[r2SCAN] ZrNbB2 (Amm2): volume = 12.5 Å³/atom
[r2SCAN+U] BiMnVO5 (P-1): largest atomic moment = 4.16 μB, magnetisation = 0.00 T, lead of parallel spins over the best other order = -1 meV per magnetic atom
[r2SCAN] Rb2HgSnTe4 (I-42m): formation energy = -0.71 eV/atom
[r2SCAN+rVV10] LiBi (P4/mmm): calculated band gap = 0.00 eV [experimental value: band gap 0 eV (α, L1_0, a metal, no gap)]
[r2SCAN] Mn3Pd5 (Cmmm): volume = 14.9 Å³/atom
[HSE06] Y2TeS (R3m): bulk modulus in HSE06 = 80.5 GPa, shear modulus in HSE06 = 50 GPa, Young's modulus in HSE06 = 125 GPa
[r2SCAN] rutile MgF2 (P42/mnm): formation energy = -3.83 eV/atom [experimental value: formation enthalpy -1124.2 kJ/mol (sellaite, 298.15 K)]
[r2SCAN+U] Cu11Mn13O32 (R3): magnetic moment = 0.50 μB/atom
[r2SCAN] Zn5Al2S8 (I-4m2): density = 3.52 g/cm³, energy above competing phases = 28 meV/atom, cohesive energy = 3.60 eV/atom
[r2SCAN] Th2NiSi2 (C2/m): density = 8.94 g/cm³, energy above competing phases = 20 meV/atom, cohesive energy = 5.98 eV/atom, states at Fermi level = 0.51 per eV per atom
[the RPA on the volume (on r2SCAN's orbitals)] MgHfN2 (I4_1/amd): volume by the RPA = 11.09 Å³ per atom
[the RPA on the volume (on r2SCAN's orbitals)] Th2AlSi2 (P4/mbm): volume by the RPA = 22.45 Å³ per atom